Computed values

Compound & Symmetry & Method & Result & measured \\
\hline
MgCd2ZnTe4 & I-4 & r²SCAN & refractive indices for light polarised (across c) 2.610; refractive indices for light polarised (along c) 2.595 & - \\
CsMoO2(NO3)3 & C2 & r²SCAN & refractive indices for light polarised (along b) 1.539; refractive indices for light polarised (at θ = 86° from z and φ = 0° from x) 1.551; refractive indices for light polarised (at θ = 4° from z and φ = 180° from x) 1.648 & - \\
Ba2TiOF6 & Cc & r²SCAN & refractive indices for light polarised (at θ = 53° from z and φ = 0° from x) 1.602; refractive indices for light polarised (along b) 1.608; refractive indices for light polarised (along c) 1.753 & - \\
InAl3Te4 & P63mc & r2SCAN and r2SCAN+rVV10 & refractive indices for light polarised (across c) 2.821; refractive indices for light polarised (along c) 2.500 & - \\
BaAg2SiSeS3 & P1 & r²SCAN & refractive indices for light polarised (at θ = 85° from z and φ = −137° from x) 2.315; refractive indices for light polarised (at θ = 50° from z and φ = 129° from x) 2.428; refractive indices for light polarised (at θ = 41° from z and φ = −40° from x) 2.486 & - \\
hexagonal LiBH4 & P63mc & r²SCAN & refractive indices for light polarised (across c) 1.546; refractive indices for light polarised (along c) 1.513 & - \\
CaAl2As2O7 & R32 & r²SCAN & refractive indices for light polarised (across c) 1.776; refractive indices for light polarised (along c) 1.671 & - \\
Y2AgAuS4 & P-6m2 & r²SCAN & refractive indices for light polarised (across c) 2.223; refractive indices for light polarised (along c) 2.527 & - \\
SnSe2 & I-42d & r2SCAN and r2SCAN+rVV10 & refractive indices for light polarised (across c) 2.594; refractive indices for light polarised (along c) 2.731 & SnSe2 (P-3m1): refractive index 3.26 (in the basal plane), refractive index 2.88 (along c) \\
LaNbO4 & Cmc21 & r²SCAN & refractive indices for light polarised (along a) 2.296; refractive indices for light polarised (along b) 2.213; refractive indices for light polarised (along c) 2.202 & LaNbO4 (fergusonite, C2/c): refractive index 2.094 (single crystal, middle principal value), refractive index 2.187 (single crystal, greatest principal value) \\
Li2CaSiO4 & I-42m & r²SCAN & refractive indices for light polarised (across c) 1.696; refractive indices for light polarised (along c) 1.717 & - \\
BaSrSeS & R3m & r2SCAN and r2SCAN+rVV10 & refractive indices for light polarised (across c) 2.144; refractive indices for light polarised (along c) 2.145 & - \\